DFT results

1. B20 manganese monosilicide, uniaxial [001] strain of +1%: r2SCAN mean density of states in a window of roughly ±0.2 eV centred on EF 0.257 states/eV per atom, spin polarisation of the electronic states near the Fermi level -46.09 %, largest atomic spin magnetic moment 2.276 Bohr magnetons [measured: unstrained MnSi (B20, P213): ordered moment = 0.4 μB (for Mn, approximate, helical ordered state)]
2. tetragonal Cu5 Ni1 Pt4 (space group P4/mmm): OFR2 mean density of states in a window of roughly ±0.2 eV centred on EF 0.983 states/eV per atom, spin polarisation of the electronic states near the Fermi level -21.83 %, largest atomic spin magnetic moment 0.329 Bohr magnetons
3. trigonal Al6 Cu3 Ir1 (space group P3m1): WC mean density of states in a window of roughly ±0.2 eV centred on EF 0.182 states/eV per atom
4. orthorhombic As2 Ga1 In3 N2 (space group Pmm2): r2SCAN mean density of states in a window of roughly ±0.2 eV centred on EF 0.126 states/eV per atom
5. tetragonal Al5 Co4 Mo1 (space group P4/mmm), biaxially strained by +2.4% in the (001) plane: r2SCAN mean density of states in a window of roughly ±0.2 eV centred on EF 0.643 states/eV per atom, ⟨σ∥⟩ (tension positive) 7.593 GPa
6. monoclinic As1 Ba2 Sb1 Si1 (space group P21/m): PBEsol (remark: doubtful) mean density of states in a window of roughly ±0.2 eV centred on EF 0.199 states/eV per atom
7. rhombohedral Fe6 Si1 (space group R-3m): LDA mean density of states in a window of roughly ±0.2 eV centred on EF 0.896 states/eV per atom, spin polarisation of the electronic states near the Fermi level 42.49 %, largest atomic spin magnetic moment 2.284 Bohr magnetons
8. Ag4Al3 (space group I4mm), +1.2% biaxial strain in the (001) plane: mBEEF (remark: doubtful) mean density of states in a window of roughly ±0.2 eV centred on EF 0.396 states/eV per atom